Calculated properties

At the r²SCAN level, the Mg–Si complex (MgGa–SiGa) in GaN (charge 0, C1 symmetry, local vibrational mode: the 8th highest of 9, in a phonon gap) (remark: its lab check passed, but had no case like this) shows an isotope shift of the harmonic wavenumber (³⁰Si in place of ²⁸Si at the defect's Si) of -5.8 cm-1.

According to r²SCAN, the N–P complex (NO–PGe) in α-quartz GeO$_2$ (space group P3$_1$21, no. 152) (charge 0, C1 symmetry, local vibrational mode: the highest of 7, shared by the defect's P and N) (remark: its lab check passed, but had no case like this) has an isotope shift of the harmonic wavenumber (¹⁵N in place of ¹⁴N at the defect's N) of -31.9 cm-1.

At the r²SCAN level, Si on Zn's site next to a vacancy of Zn in wurtzite ZnO (space group P63mc) (charge 0, C1 symmetry, local vibrational mode: the 4th highest of 5 found about its light atoms, mostly of atoms other than the defect's Si) (remark: its lab check passed, but had no case like this; further local modes may be missing) shows an isotope shift of the harmonic wavenumber (³⁰Si in place of ²⁸Si at the defect's Si) of -1.4 cm-1.

At the r²SCAN level, C on O's site next to N on O's site in α-Al2O3 (space group R-3c) (charge +2, C1 symmetry, local vibrational mode: the 2nd highest of 2) (remark: its lab check passed, but had no case like this; may lie within the host's longitudinal optical band) shows an isotope shift of the harmonic wavenumber (¹⁵N in place of ¹⁴N at the defect's N) of -12.8 cm-1, an isotope shift of the harmonic wavenumber (¹³C in place of ¹²C at the defect's C) of -5.9 cm-1 and an isotope shift of the harmonic wavenumber (¹⁸O in place of ¹⁶O at an O 1.53 Å from the defect's C) of -4.1 cm-1.